{"compound": "Nb2WSiGe", "space_group": "Pmc21", "method": "r2SCAN", "formation energy [eV/atom]": -0.4}
{"compound": "Mo₂WMn₆Si₃", "space_group": "C2/m", "method": "PET-OMat-S (machine-learned potential)", "formation energy [eV/atom]": -0.3}
{"compound": "Cs₂PdH₄", "space_group": "I4/mmm", "method": "PBEsol", "formation energy [eV/atom]": -0.3}
{"compound": "YHfSb", "space_group": "P4/nmm", "method": "r2SCAN+rVV10", "remark": "doubtful: it includes the strain energy of another functional's geometry", "formation energy [eV/atom]": -0.9}
{"compound": "Cu₂InAlTe₄", "space_group": "I4̄2m", "method": "r2SCAN", "formation energy [eV/atom]": -0.4}
{"compound": "Ta₂WN₃", "space_group": "P6̄m2", "method": "PET-OMat-S (machine-learned potential)", "formation energy [eV/atom]": -0.9}
{"compound": "Sc₈Au₆InSn", "space_group": "C2/m", "method": "r2SCAN", "formation energy [eV/atom]": -0.8}
{"compound": "Mg₃ZnGe₂Si₂O₁₂", "space_group": "P1", "method": "PBEsol", "formation energy [eV/atom]": -2.4}
{"compound": "Pd₄Ni₄SnGe₃", "space_group": "Fmm2", "method": "MACE-MPA-0 (machine-learned potential)", "formation energy [eV/atom]": -0.4}
{"compound": "Co₂Pt₂Ni₅", "space_group": "C2/m", "method": "SevenNet-0 (machine-learned potential)", "formation energy [eV/atom]": 0.0}
{"compound": "Pd₅AuInSb", "space_group": "Amm2", "method": "MACE-MPA-0 (machine-learned potential)", "formation energy [eV/atom]": -0.4}
{"compound": "La₂CuZn₄Al₃", "space_group": "P4̄m2", "method": "PBEsol", "formation energy [eV/atom]": -0.4}